Calculated properties

Crystal	Space group	Theory	Remark	Result
MnAuZn2	I-4m2	PET-OMat-S (machine-learned potential)	-	Hill shear modulus 29.34 GPa; VRH Young's modulus 80.44 GPa; C11 140.7 GPa; C12 72.70 GPa; C13 97.71 GPa; C33 116.3 GPa
Cs2AuCuTeSe	P1	DFT-r2SCAN	-	Hill shear modulus 5.28 GPa; VRH Young's modulus 14.08 GPa; ν (Hill average) 0.333; longitudinal sound speed in the polycrystalline material 2.068 km s⁻¹; v_t (polycrystal) 1.036 km s⁻¹; θ_D from the mean sound velocity 100.1 K
BeCd4Se4S	I-4	PET-OMAD-S+D3(BJ) (machine-learned potential)	-	Hill shear modulus 19.44 GPa; VRH Young's modulus 52.76 GPa; C11 81.44 GPa; C12 47.41 GPa; C13 54.32 GPa; C33 79.07 GPa
Y4Sn3Si5	C2	PET-OMAD-S (machine-learned potential)	-	Hill shear modulus 16.47 GPa; VRH Young's modulus 45.79 GPa; highest phonon frequency at q = 0 for the cell used in the calculation 411.1 1/cm; ν (Hill average) 0.390; longitudinal sound speed in the polycrystalline material 4.161 km s⁻¹; v_t (polycrystal) 1.767 km s⁻¹
Ba2CrNbO6	Fm-3m	DFT-PBEsol	not the ground state	Hill shear modulus 107.1 GPa; VRH Young's modulus 266.7 GPa; C11 317.7 GPa; C12 102.3 GPa; C44 106.7 GPa; largest local magnetic moment (spin contribution) 2.627 μB
Sc2CF2 MXene	P-3m1	DFT-HSE06	-	Hill shear modulus 39.76 GPa; VRH Young's modulus 93.14 GPa; C11 259.4 GPa; C12 59.73 GPa; C13 15.41 GPa; C33 15.03 GPa
ZrNbIr10	C2/m	MACE-MPA-0 (machine-learned potential)	-	Hill shear modulus 175.2 GPa; VRH Young's modulus 446.7 GPa; highest phonon frequency at q = 0 for the cell used in the calculation 208.8 1/cm; ΔE_mix vs. Cmmm NbIr5 and Cmmm ZrIr5 6.639 meV per atom; ν (Hill average) 0.275; longitudinal sound speed in the polycrystalline material 5.416 km s⁻¹
Mg2PdAu8	C2/m	EAM (force field)	-	Hill shear modulus 24.84 GPa; VRH Young's modulus 70.21 GPa; ν (Hill average) 0.413; longitudinal sound speed in the polycrystalline material 3.328 km s⁻¹; v_t (polycrystal) 1.281 km s⁻¹; θ_D from the mean sound velocity 167.4 K
Sc6BiO12	R-3	MACE-MPA-0 (machine-learned potential)	-	Hill shear modulus 64.72 GPa; VRH Young's modulus 168.5 GPa; C11 225.6 GPa; C12 105.7 GPa; C13 91.65 GPa; C33 247.6 GPa
CsMgKTe2	C2/m	PET-OMAD-S (machine-learned potential)	-	Hill shear modulus 5.67 GPa; VRH Young's modulus 14.76 GPa; highest phonon frequency at q = 0 for the cell used in the calculation 253.0 1/cm; ν (Hill average) 0.302; longitudinal sound speed in the polycrystalline material 2.386 km s⁻¹; v_t (polycrystal) 1.272 km s⁻¹
CdHgZn2S4	I-4	DFT-r2SCAN	-	Hill shear modulus 24.50 GPa; VRH Young's modulus 65.73 GPa; highest phonon frequency at q = 0 for the cell used in the calculation 318.1 1/cm; ΔE_mix vs. I-42d HgZnS2 and I-42d CdZnS2 -0.110 meV per atom; ν (Hill average) 0.341; longitudinal sound speed in the polycrystalline material 4.376 km s⁻¹
Sc4RhCo2Zn	R-3m	PET-OMat-S (machine-learned potential)	-	Hill shear modulus 46.38 GPa; VRH Young's modulus 121.2 GPa; C11 164.5 GPa; C12 77.40 GPa; C13 71.76 GPa; C33 169.5 GPa
CaPtSi	P213	SevenNet-l3i5 (machine-learned potential)	-	Hill shear modulus 8.53 GPa; VRH Young's modulus 24.70 GPa; C11 83.32 GPa; C12 77.75 GPa; C44 17.22 GPa; ν (Hill average) 0.448
Mg2ZnS2Te	Cmc21	DFT-PBEsol	-	Hill shear modulus 18.70 GPa; VRH Young's modulus 50.40 GPa; ν (Hill average) 0.347; longitudinal sound speed in the polycrystalline material 4.796 km s⁻¹; v_t (polycrystal) 2.319 km s⁻¹; θ_D from the mean sound velocity 267.8 K
Mg4VN4	P-43m	PET-OMat-S (machine-learned potential)	-	Hill shear modulus 75.89 GPa; VRH Young's modulus 189.7 GPa; C11 239.0 GPa; C12 69.85 GPa; C44 70.60 GPa; ν (Hill average) 0.250
Cu5AgZnO8	Immm	MACE-MPA-0 (machine-learned potential)	-	Hill shear modulus 25.70 GPa; VRH Young's modulus 71.99 GPa; highest phonon frequency at q = 0 for the cell used in the calculation 550.0 1/cm; ν (Hill average) 0.401; longitudinal sound speed in the polycrystalline material 5.488 km s⁻¹; v_t (polycrystal) 2.234 km s⁻¹
Hg3SSe2	Cc	Stillinger-Weber (force field)	-	Hill shear modulus 20.43 GPa; VRH Young's modulus 54.72 GPa; highest phonon frequency at q = 0 for the cell used in the calculation 336.9 1/cm; ν (Hill average) 0.339; longitudinal sound speed in the polycrystalline material 3.221 km s⁻¹; v_t (polycrystal) 1.589 km s⁻¹
CoVS3	P21/m	SevenNet-0 (machine-learned potential)	-	Hill shear modulus 33.46 GPa; VRH Young's modulus 85.15 GPa; ν (Hill average) 0.272; longitudinal sound speed in the polycrystalline material 4.862 km s⁻¹; v_t (polycrystal) 2.720 km s⁻¹; θ_D from the mean sound velocity 364.4 K
In5As2P2Sb	P1	MACE-MPA-0 (machine-learned potential)	-	Hill shear modulus 22.01 GPa; VRH Young's modulus 58.21 GPa; highest phonon frequency at q = 0 for the cell used in the calculation 303.9 1/cm; ΔE_mix vs. I-4 In5As4Sb and I-4 In5P4Sb -2.785 meV per atom; ν (Hill average) 0.322; calculated Vickers hardness (empirical relation) 3.324 GPa
ScIn2AlGaN5	Cm	DFT-HSE06	-	Hill shear modulus 70.56 GPa; VRH Young's modulus 185.3 GPa; ΔE_mix vs. Cm ScIn2Ga2N5 and Cm ScIn2Al2N5 0.443 meV per atom; ν (Hill average) 0.313; longitudinal sound speed in the polycrystalline material 6.846 km s⁻¹; v_t (polycrystal) 3.572 km s⁻¹
Ag2AlGaCl2Br6	P1	PET-OMat-S (machine-learned potential)	-	Hill shear modulus 2.84 GPa; VRH Young's modulus 7.08 GPa; highest phonon frequency at q = 0 for the cell used in the calculation 451.9 1/cm; ΔE_mix vs. P1 AgGaClBr3 and P1 AgAlClBr3 0.076 meV per atom; ν (Hill average) 0.248; longitudinal sound speed in the polycrystalline material 1.593 km s⁻¹
Fe8Al2Si	C2/m	PET-OMat-S (machine-learned potential)	-	Hill shear modulus 74.50 GPa; VRH Young's modulus 190.2 GPa; ν (Hill average) 0.277; longitudinal sound speed in the polycrystalline material 5.911 km s⁻¹; v_t (polycrystal) 3.285 km s⁻¹; θ_D from the mean sound velocity 481.7 K
LaPTe	Pnma	DFT-PBEsol	-	Hill shear modulus 34.89 GPa; VRH Young's modulus 89.02 GPa; ν (Hill average) 0.276; longitudinal sound speed in the polycrystalline material 4.238 km s⁻¹; v_t (polycrystal) 2.358 km s⁻¹; θ_D from the mean sound velocity 263.1 K
TaNb4N5	Cm	MACE-MPA-0 (machine-learned potential)	-	Hill shear modulus 174.3 GPa; VRH Young's modulus 457.4 GPa; ν (Hill average) 0.312